Computed values

strontium peroxide [Immm], (100) facet, 10.5 Å film by MACE-MPA-0 (machine-learned potential) -> surface energy σ 0.8 J/m^2
HfGa2 [Cmmm], (100) facet, 3.9 Å film by PET-OMat-S (machine-learned potential) -> surface energy σ 1.5 J/m^2
Rh8Pd [I4/mmm], (110) facet, 11.4 Å film by PET-OMat-S (machine-learned potential) -> surface energy σ 2.5 J/m^2
Pt4Zn3Ga [I4/mmm], (100) facet, 6.0 Å film by HISS (remark: doubtful: it includes the strain energy of another functional's geometry) -> surface energy σ 1.7 J/m^2
LaCu2SnSb [P4/nmm], (110) facet, 4.4 Å film by r2SCAN (remark: doubtful: the cells may differ in a second way, such as a distortion that only some of them made, so their differences needn't come from the stated change) -> surface energy σ 0.8 J/m^2
VCr [Fd-3m], (111) surface, 16.6 Å film by HSE06 (remark: doubtful: it includes the strain energy of another functional's geometry) -> surface energy σ 3.3 J/m^2
ZrRuAl [P-62m], (10-10) facet, 8.4 Å film by PBEsol -> surface energy σ 1.9 J/m^2
RbCdInCl6 [P312], (11-20) facet, 13.3 Å film by N12 (remark: doubtful: it includes the strain energy of another functional's geometry) -> surface energy σ 0.1 J/m^2
Pd3AuBi2Sb6 [R-3], (0001) facet, 7.4 Å film by PBEsol -> surface energy σ 0.8 J/m^2
ZrCoSi [P21/m], (010) facet, 7.5 Å film by HSE06 (remark: doubtful: it includes the strain energy of another functional's geometry) -> surface energy σ 2.6 J/m^2
In2Ga3P4As [Cm], (010) surface, 4.0 Å film by r2SCAN -> surface energy σ 0.6 J/m^2
CaAl2Se4 [I422], (100) facet, 7.4 Å film by HSE06 -> surface energy σ 0.1 J/m^2
EuIr2Si2 [I4/mmm], (100) surface, 6.1 Å film by r2SCAN (remark: doubtful: it includes the strain energy of another functional's geometry) -> surface energy σ 1.9 J/m^2
NiAuIn2 [P-3m1], (11-20) facet, 8.3 Å film by r²SCAN+SOC (remark: doubtful: it includes the strain energy of another functional's geometry) -> surface energy σ 1.0 J/m^2
AuBi [P63/mmc], (10-10) facet, 11.9 Å film by PET-OMat-S (machine-learned potential) -> surface energy σ 0.3 J/m^2
RhPtGe2 [Pmn21], (010) facet, 5.5 Å film by HSE03 (remark: doubtful: it includes the strain energy of another functional's geometry) -> surface energy σ 2.0 J/m^2
CaZnSi [P63/mmc], (11-20) surface, 4.2 Å film by LDA -> surface energy σ 1.4 J/m^2
NiCu2Al [I-4m2], (100) surface, 3.6 Å film by r2SCAN -> surface energy σ 1.9 J/m^2
In2VO5 [Cmcm], (010) facet, 10.7 Å film by MACE-MPA-0 (machine-learned potential) -> surface energy σ 0.8 J/m^2
Ir8Pt [I4/mmm], (101) facet, 6.9 Å film by MACE-MPA-0 (machine-learned potential) -> surface energy σ 2.7 J/m^2
Ti3Nb2Al2 [R-3m], (0001) surface, 20.0 Å film by AM05 (remark: doubtful: it includes the strain energy of another functional's geometry) -> surface energy σ 2.7 J/m^2
MgZr3 [Pmmn], (001) surface, 11.0 Å film by LDA -> surface energy σ 1.5 J/m^2
SrNiAgGe [P4/nmm], (100) facet, 5.9 Å film by PBEsol -> surface energy σ 0.8 J/m^2
KTlCl2 [R3m], (11-20) surface, 6.5 Å film by HSE06 -> surface energy σ 0.2 J/m^2
Nb4AlSiC2 [P-6m2], (11-20) facet, 7.8 Å film by HISS (remark: doubtful: it includes the strain energy of another functional's geometry) -> surface energy σ 2.8 J/m^2
Au2Al [Fm-3m], (110) surface, 17.0 Å film by HSE03 (remark: doubtful: it includes the strain energy of another functional's geometry) -> surface energy σ 0.8 J/m^2
VMo2 [C2/m], (001) facet, 8.7 Å film by LDA (remark: doubtful: it includes the strain energy of another functional's geometry) -> surface energy σ 3.3 J/m^2
Mg2La3Pt2AuIn [Amm2], (010) surface, 19.7 Å film by PBEsol -> surface energy σ 1.2 J/m^2
germanium ditelluride [C2/c], (001) facet, 17.2 Å film by r2SCAN -> surface energy σ 0.4 J/m^2
Ca3Zn2Ge4 [C2/m], (010) surface, 8.4 Å film by r²SCAN+D3(BJ) -> surface energy σ 1.1 J/m^2
InAl2NAs2 [Cm], (010) surface, 3.7 Å film by PET-MAD-S 1.6 (machine-learned potential) -> surface energy σ 0.5 J/m^2
SrCuGe [I41md], (110) facet, 6.1 Å film by HSEsol (remark: doubtful: it includes the strain energy of another functional's geometry) -> surface energy σ 0.9 J/m^2